An ordered monolayer of the thiol C8H18S (R-SH → RS* + ½ H2, R = octyl) on bare Cu(100) surface (grafting density 3.94 molecules/nm², 1 per simulation cell) was studied in r2SCAN+rVV10 on rev-vdW-DF2 geometries (remark: not checked against measurements), where its work function of the uncoated surface equals 4.66 eV.
An ordered monolayer of the thiol C8H18S (R-SH → RS* + ½ H2, R = octyl) on bare Au(111) surface (grafting density 4.58 molecules/nm², 1 per simulation cell) was studied in optB88-vdW on rev-vdW-DF2 geometries (remark: not checked against measurements; noisy by about 0.05 eV; without the herringbone reconstruction), where its work function of the uncoated surface equals 5.46 eV.
An ordered monolayer of the phosphonic acid C8H19O3P (R-PO(OH)2 → RPO3H* + ½ H2, R = octyl) on bare W(110) surface (grafting density 4.72 molecules/nm², 1 per simulation cell) was studied in optB88-vdW on rev-vdW-DF2 geometries (remark: not checked against measurements; noisy by about 0.05 eV), where its work function of the uncoated surface equals 5.07 eV.
Within optB88-vdW on rev-vdW-DF2 geometries, an ordered monolayer of the alkyne C6H10 (R-C≡CH → RCC* + ½ H2, R = butyl) on bare Co(0001) surface (grafting density 5.44 molecules/nm², 2 per simulation cell) (remark: not checked against measurements; noisy by about 0.05 eV) is found to have a work function of the uncoated surface of 5.22 eV.
Within optB88-vdW on rev-vdW-DF2 geometries, an ordered monolayer of the phosphonic acid C4H11O3P (R-PO(OH)2 → RPO3* + H2, R = butyl) on adsorbate-free TiN(100) (grafting density 4.48 molecules/nm², 2 per simulation cell) (remark: not checked against measurements; noisy by about 0.05 eV) is found to have a work function of the uncoated surface of 3.18 eV.
Within r2SCAN+rVV10 on rev-vdW-DF2 geometries, an ordered monolayer of the thiol C8H18S (R-SH → RS* + ½ H2, R = octyl) on bare Ag(111) surface (grafting density 3.97 molecules/nm², 2 per simulation cell) (remark: not checked against measurements) is found to have a work function of the uncoated surface of 4.55 eV.
Within BEEF-vdW on rev-vdW-DF2 geometries, an ordered monolayer of the carboxylic acid C9H18O2 (R-COOH → RCOO* + ½ H2, R = octyl) on bare Ta(110) surface (grafting density 5.21 molecules/nm², 2 per simulation cell) (remark: not checked against measurements) is found to have a work function of the uncoated surface of 5.01 eV.
Within optB88-vdW on rev-vdW-DF2 geometries, an ordered monolayer of the thiol C11H24OS (R-SH → RS* + ½ H2, R = 11-hydroxyundecyl) on bare Ru(0001) surface (grafting density 5.29 molecules/nm², 1 per simulation cell) (remark: not checked against measurements; noisy by about 0.05 eV) is found to have a work function of the uncoated surface of 5.31 eV.
An ordered monolayer of the thiol C12H26S (R-SH → RS* + ½ H2, R = dodecyl) on bare Ir(111) surface (grafting density 5.24 molecules/nm², 1 per simulation cell) was studied in r2SCAN+rVV10 on rev-vdW-DF2 geometries (remark: not checked against measurements), where its work function of the uncoated surface equals 5.64 eV.
An ordered monolayer of the carboxylic acid C11H5F17O2 (R-COOH → RCOO* + ½ H2, R = 1H,1H,2H,2H-perfluorodecyl) on bare Mo(110) surface (grafting density 3.58 molecules/nm², 1 per simulation cell) was studied in optB88-vdW on rev-vdW-DF2 geometries (remark: not checked against measurements; noisy by about 0.05 eV), where its work function of the uncoated surface equals 4.85 eV.